Calculated properties

## cubic indium oxide, sodium substitutional on indium (Na_{In}), indium site of C2 point symmetry, charge q = -2, scattering from mobile carriers omitted, [defect] = 1 × 10²⁶ m⁻³
r2SCAN + T-matrix and Boltzmann transport results
remark: this method missed its lab check on dopants that give free carriers; the defect's scattering is probably a little low; the change in the bonds probably reaches beyond the atoms calculated
suppression of the phonon thermal conductivity at 300 K: 9.1 %
added lattice thermal resistivity Δ(1/κL) at 300 K: 7.4 m K/kW